Compound; Space group; Functional; K0 [GPa]
rhombohedral ThY2KSb2Te2; R3m; r2SCAN+rVV10; 46
monoclinic Ru5Ni7La4Sr2; C2/m; r²SCAN; 112
monoclinic RhGa14SiN16; Cm; r²SCAN; 195
BaAgScSeS2; P21/m; r²SCAN; 54
cubic Cu3B7O12; F-43c; r2SCAN+U; 108
tetragonal Mg2Rb3Cl7; I4/mmm; r2SCAN+rVV10; 30
tetragonal Zn3Hg3Se4S2; I-42d; r2SCAN+rVV10; 64
K4Ba8SbAs3O4; P1; r2SCAN+rVV10; 37
hexagonal PbAs2O6; P63/mcm; r²SCAN; 129
2H-GeC; -; r2SCAN+rVV10; 194
monoclinic MnO5S; C2/c; r2SCAN+U+rVV10; 95
CuPN2; I-42d; r2SCAN+rVV10; 227
Cu2SeS; I-42d; PBEsol; 90
monoclinic ZrHf2YN4; P21/m; r²SCAN; 240
Pd4Pt4BiS; I4/mmm; r²SCAN; 79
hexagonal Ru6YAs4; P-6m2; r²SCAN; 218
cubic CrLiK2F6; Fm-3m; r2SCAN+U; 56
monoclinic Al3O6B; Pm; r²SCAN; 148
cubic spinel Al2ZnS4; -; r²SCAN; 95
Ti2Si3S; Cmcm; r²SCAN; 138
trigonal Mn2Se4O13; P-3; r2SCAN+U+rVV10; 48
tetragonal Zn3La5P3O5Br2; P4/nmm; r2SCAN+rVV10; 63
LaAcN2; Pna21; r2SCAN+rVV10; 86
tetragonal AlAgV; P4/nmm; r²SCAN; 132
monoclinic Mg2Si2AsP3; C2; r²SCAN; 75
orthorhombic CuY2LiSe4; Pmc21; r²SCAN; 58
monoclinic Ta2TiCa2RbCsO10; P21; r²SCAN; 59
tetragonal RuCaLi2Si; P4/nmm; r²SCAN; 36
tetragonal Hf2ScCaON3; P4/nmm; r²SCAN; 203
CsVO2; P212121; r2SCAN+U; 52
trigonal Pd2Ta2C; P-3m1; r²SCAN; 204
monoclinic Na2B5C2N3; C2; r²SCAN; 114